DFT results

## bare (0001)-oriented ruthenium surface, Ni atom (in C3NiO3; bonded to 3 C, and to 3 Ru of the surface) of the adsorbed product of the step Ni(CO)4 → Ni(CO)3* + CO*, adsorbed at an areal density of 0.99/nm²
r2SCAN on r2SCAN+rVV10 geometries results
remark: the product may have lower forms
net Bader charge of the nickel atom in the ground state: 0.36 e
Bader charge of Ni with the core hole (hole charge included): 0.46 e
increase in the adsorbate's Bader electron population with the core hole (an overestimate of the charge transfer): 0.84

## an O vacancy near the interface of nitrided SiO2 on the polar faces of 4H-SiC, 5.5 Å into the amorphous SiO2 from interface 1, the Si face, (0001), of 4H-SiC against nitrided SiO2, at a site bonded to 2 Si
DFT-HSE06 results
remark: one site in one model; not converged with the cell's size; this method missed its lab check
thermodynamic transition level ε(+2/0) relative to the 4H-SiC valence band maximum: 0.23 eV
+2/0 defect level measured down from the conduction-band bottom of 4H-SiC: 2.91 eV
E(+2/0) − EV, with EV of amorphous SiO2: 2.74 eV
E_CBM(a-SiO2) − ε(+2/0): 4.74 eV

## one Ru atom on free-standing monolayer h-BN with a single B vacancy whose 3 rim atoms are replaced by O
RPBE on r2SCAN+rVV10 geometries results
remark: not checked against measurements; assumes that the spin changes freely
through-plane migration barrier across the sheet from the landing site: 2.13 eV

## an O vacancy near the interface of amorphous SiO2 on amorphous InGaZnO4, 0.8 Å into the amorphous InGaZnO4 from interface 1, total charge 0, reaction: among the atoms of the O vacancy + H2, a step that breaks Ga-H, In-O, In-O, In-Si and O-H and forms Ga-H, In-O, In-O and Si-H
DFT-r2SCAN results
remark: one path at one site in one model; a more direct path may be much lower; only H's modes are counted, with one too many at the saddle; not checked against measurements
ΔE_ZPE‡ (forward, H): -0.097 eV
ΔZPE of the forward barrier for D: -0.069 eV
ZPE correction to the reverse activation energy (H): -0.031 eV
change in reverse barrier height due to zero-point energy, D case: -0.022 eV
ZPE(final state) − ZPE(initial state), H isotope: -0.066 eV
ZPE(final state) − ZPE(initial state), D isotope: -0.047 eV

## gaseous C2F5Cl, name: chloropentafluoroethane
ωB97M-V//ωB97X-D3(BJ) results
Cl 3p AO contribution to the excess-electron MO (highly stretched anion): 46 %
C 2p AO contribution to the excess-electron MO (highly stretched anion): 27 %
F 2p AO contribution to the excess-electron MO (highly stretched anion): 11 %
C 2s AO contribution to the excess-electron MO (highly stretched anion): 10 %
share of the extra electron's orbital in the much stretched anion that lies outside the free atoms' occupied shells: 5 %
root-mean-square radius of the extra electron's orbital in the much stretched anion: 1.8 Å

## a-Ga-Zn-O (cation ratio Ga:Zn = 2:1), O atom (neighbours Ga at 1.84 Å (which has 3 O), Ga at 1.93 Å (5 O), Zn at 2.09 Å (4 O); 3.57 Å from the defect) at an O vacancy (charge +1; the missing O was bonded to 2 Ga and 2 Zn; nearest metals Ga at 2.2 Å, Ga at 2.3 Å, Zn at 2.4 Å, Zn at 2.6 Å and Ga at 3.5 Å)
LAK on r2SCAN geometries results
remark: a learned potential made the glass; this form is never the stable one in HSE06
l = 0 component of the spin population in the atom's PAW augmentation sphere: 0.007 electrons
np↑ − np↓ within the atomic PAW sphere: 0.104 electrons

## Ni3Al (Pm-3m), interstitial H, most stable site, H next to 6 Ni, H taken from H2 gas
DFT-r2SCAN results
remark: not checked against measurements; run without spin, though r2SCAN would give the crystal moments
heat of solution without zero-point correction: -0.47 eV
heat of solution with zero-point correction: -0.45 eV

## aqueous cleavage of the Si-O bond of SiH2(OSiH3)-OSiH3 (a cluster model of hydrogen silsesquioxane) by acid hydrolysis with H3O⁺, 3 additional explicit H₂O, etchant at 1 mol L⁻¹, associative reaction path
B3LYP-D4/C-PCM results
remark: this method missed its lab check; probably too high, as the hydronium must stay beside the bond
free energy rise between the two structures that determine the ωB97M-V barrier (25 °C): 88.9 kJ/mol

## monoclinic HfO2 (P2_1/c), Al–H defect pair (Al(Hf)–H(i)), charge -1, spin 1/2, about C1 symmetry, nucleus: Hf with 7 O at 2.05 to 2.24 Å, 3.43 Å from the atom with the most spin
DD-PBE0 on HSE06 geometries results
remark: hardly checked against measurements for such a metal; this charge is never the stable one; the orbital term is left out, and may be large; the isotropic part lacks core polarization
isotropic component of the ¹⁷⁷Hf hyperfine tensor: 20.4 MHz
b(¹⁷⁷Hf) in A∥ = a + 2b: -1.03 MHz

## (2×1) Si(001) with H termination everywhere else, band of the antisymmetric deformation of GeH3 bonded to Ge (2 modes per cell) at the reacting site after the step GeH4(g) → GeH3* + H* (at the two atoms of one dimer (bare Si and bare Ge)), cell covering 2.4 square nanometres
DFT-PBEsol results
remark: not checked against measurements; the product may have lower forms; rough, from few k-points
total in-plane IR intensity per cell (both components added): 87 km/mol

## single substitutional Ge impurity in the surface plane of Rh(110)
rev-vdW-DF2 results
remark: this method missed its lab check on pure metals
substitution energy of Ge for Rh relative to bulk Ge and bulk Rh: -2.10 eV
segregation energy relative to the equivalent site 5.2 Å below the surface (negative if this site is favored): -1.38 eV

## SiF adsorbed on Ru/Si-terminated CsCl-type RuSi(110)
optB88-vdW//rev-vdW-DF2 results
remark: the same calculation in rev-vdW-DF2 missed its lab check
E_form (ref. HF(g), SiH4(g), H2(g)): -1.73 eV

## a-In-Zn-O (cation ratio In:Zn = 5:1), O atom (bonded to 3 In at 2.05 to 2.12 Å), quenched structure 1, no defects
HSE06 on r2SCAN geometries results
remark: such values missed their lab check; a learned potential made the glass
¹⁷O quadrupole coupling C_Q (eQV_zz/h): 3.53 MHz

## gaseous MoO2Cl(NMe2), name: chloro(dimethylamido)dioxomolybdenum
ωB97M-V//ωB97X-D3(BJ) results
rms radius of the orbital vacated by ionization without geometry relaxation: 1.9 Å

## amorphous Al2O3 with a surface F density of 7.2 nm⁻², reaction F* + MoOCl4 → Cl* + MoOFCl3, cell footprint 1.11 nm²
r2SCAN+rVV10 results
remark: not checked against measurements; one patch of a glass that a learned potential made; the slab has a lower form
E(adsorbed products) − E(separated reactants): -0.44 eV
ΔE_rxn (separated reactants → separated products): 0.09 eV
desorption energy of the gaseous by-product: 0.54 eV

## (100)-oriented Si0.5Ge0.5 (2×1 surface reconstruction, termination of 1 H/dimer atom), recoil ejection of SiH from the surface, kick 25° from the outward normal at a random open azimuth to the group SiH as a whole, which has 3 Si-Ge bonds to the surface and whose Si lies 1.47 Å below the highest atom, 1.22 nm² cell at 0 K
RPBE on r2SCAN geometries results
remark: not checked against measurements
unrelaxed removal energy of neutral SiH (all atoms fixed): 5.66 eV